Compound  Space group  System  Theory  Remark  Average magnitude of the atomic magnetic moments [Bohr magnetons]  Maximum absolute atomic magnetic moment [Bohr magnetons]
orthorhombic Co$_2$Si  Pnma  randomly distributed Si vacancies, 6.2 per 100 lattice sites, i.e. 19% of the Si sublattice, ferromagnetic initialization  DFT-PBEsol  any ferromagnetism of this host is weak, and may not be real; not fully relaxed  0.45  1.58
cubic AlNi$_3$  Pm$\bar{3}$m  antisite mixing between the sublattices, LRO parameter η = 0.90 (η = 1 perfectly ordered, η = 0 random), spins initialized parallel  DFT-PBEsol  any ferromagnetism of this host is weak, and may not be real  0.16  0.72